First-principles data

With r²SCAN, we obtain for an In atom (neighbours O at 2.07, 2.11 and 2.12 Å; nearest metal Ga at 2.96 Å; 1.72 Å from the defect) with the most spin in its sphere at an O vacancy with one H 4.1 Å away (charge 0; as H on metal; the missing O was bonded to 1 In and 2 Ga; the metals nearest to the vacant site are In at 1.7 Å, Ga at 2.3 Å, Zn at 2.3 Å, Zn at 3.8 Å and Ga at 3.8 Å) in amorphous InGaZnO4 of low density (4.75 g/cm³) (remark: not checked against measurements; a learned potential made the glass; this method's Ga and In couplings were 30 to 70% too small in two measured radicals; the isotropic part lacks core polarization; this form is never the stable one in HSE06) an isotropic ¹¹⁵In hyperfine coupling of 5425 MHz, a principal ¹¹⁵In hyperfine value (smallest in size) of 5328 MHz, a principal ¹¹⁵In hyperfine value (middle in size) of 5330 MHz and a principal ¹¹⁵In hyperfine value (largest in size) of 5618 MHz.